Hf3Ge2 (P4/mbm, No. 127), (100) surface, thickness t = 10.6 Å by DFT-PBEsol → DOS within ~0.2 eV of EF 0.868 states/eV per atom
Ba2TiSnO6 (P4mm, No. 99) by DFT-PBE → density 6.330 g/cc, mean NN distance 2.158 Å, average distance d_avg from Ti to the 3 nearest atoms 1.935 Å, average distance d_avg from Sn to the 3 nearest atoms 2.100 Å
TaVO4 (Cmmm), (100) surface, 6.6 Å film by DFT-PBEsol → magnetization M 0.29 μB per atom
ordered Sc0.5Al0.5N (R-3m, No. 166), aluminum-site silicon, 1 out of 7 by DFT (LDA) (remark: doubtful: it includes the strain energy of another functional's geometry) → substitutional energy 1.55 eV
Pd4S (P-421c), (100) surface, 7.8 Å film by DFT-PBE → DOS within ~0.2 eV of EF 0.744 states/eV per atom
TiSiC2 (P6_3mc, No. 186), (10-10) surface, thickness t = 8.3 Å by DFT-PBE → mean NN distance 1.874 Å, film thickness (nucleus to nucleus) 7.891 Å, shortest interatomic distance 1.807 Å
Mo3TlTe3 (P6_3/m, No. 176), neutral carbon at an interstitial site, periodic cell with 28 atoms by DFT (LDA) → largest on-site spin moment 0.000 μ_B
monoclinic GaAlO3 (C2/m) by PBE+D3 (remark: doubtful: it includes the strain energy of another functional's geometry) → ΔHf -2.48 eV atom⁻¹
In4TeSe2S (Pm), sheet, 2 layers by PBEsol+D3(BJ) → calculated minimum vertical band gap 1.189 eV
PbSiGe2 (Cm, No. 8) by DFT (LDA) (remark: doubtful: it includes the strain energy of another functional's geometry) → ΔHf 0.20 eV atom⁻¹
ordered InAs0.75Sb0.25 (P-43m, No. 215) by DFT (LDA) → average volume per atom 28.6 Å³/atom
TaNb3 (Fm-3m), (110) surface, 4.7 Å film by DFT-PBE → mean NN distance 2.707 Å, film thickness (nucleus to nucleus) 2.213 Å, shortest interatomic distance 2.706 Å